DFT results

Within DD-PBE0, oxygen vacancy in amorphous In–Ga–Zn–O (In:Ga:Zn = 4:2:3) (remark: a learned potential made the glass; not checked against measurements) is found to have a σ of the lowest one-hop vacancy barrier over sites, charge +2 of 0.33 eV.
hydrogen interstitial in low-density a-InGaZnO4 with a density of 5.24 g cm⁻³ was studied in DFT (r2SCAN) (remark: a learned potential made the glass; not checked against measurements; in r2SCAN it would probably ionise first at some sites), where its σ(E_a,min) over sites for a single metal-to-metal H hop, q = -1 equals 0.26 eV.
Within DD-PBE0, H interstitial in 1:3:6 (In:Ga:Zn) amorphous In-Ga-Zn oxide (remark: a learned potential made the glass; not checked against measurements; in r2SCAN it would probably ionise first at some sites) is found to have a σ(E_a,min) over sites for a single metal-to-metal H hop, q = -1 of 0.40 eV.
Within DD-PBE0, the V_O-2H complex in a-InGaO with In:Ga = 1:2 (remark: a learned potential made the glass; not checked against measurements) is found to have a σ(E_a,min) over sites for a single metal-to-metal H hop, q = 0 of 0.43 eV.
Within HSE06 (relaxed in HSE06), H interstitial in 5:1:3 (In:Ga:Zn) amorphous In-Ga-Zn oxide (remark: a learned potential made the glass; not checked against measurements; only 4 of 24 sites gave a value; in r2SCAN it would probably ionise first at some sites; a larger cell would probably lower r2SCAN's barrier at most sites) is found to have a standard deviation over sites of the lowest single-hop barrier, charge -1, from H on metal to a hydroxyl of 0.15 eV.
two H sitting in one O vacancy of amorphous In-Ga-Zn oxide having In:Ga:Zn = 2:1:2 was studied in HISS (remark: a learned potential made the glass; not checked against measurements; a larger cell would probably lower r2SCAN's barrier at some sites), where its σ over sites of the lowest single-hop ΔE‡ for 2 M–H → M–H + OH at q = 0 equals 0.46 eV and its standard deviation among sites of the lowest energy barrier for two metal-bonded hydrogen atoms to combine into H2 in a single hop (charge 0) equals 0.49 eV.
Within HISS, H interstitial in 2:2:1 (In:Ga:Zn) amorphous In-Ga-Zn oxide (remark: a learned potential made the glass; not checked against measurements; in r2SCAN it would probably ionise first at some sites) is found to have a σ(E_a,min) over sites for a single metal-to-metal H hop, q = -1 of 0.36 eV.
interstitial H in amorphous In-Zn oxide (In:Zn = 1:5) was studied in HISS (remark: a learned potential made the glass; not checked against measurements; only 9 of 24 sites gave a value; a larger cell would probably lower r2SCAN's barrier at most sites), where its standard deviation over sites of the lowest single-hop barrier, charge -1, from H on metal to a hydroxyl equals 0.22 eV.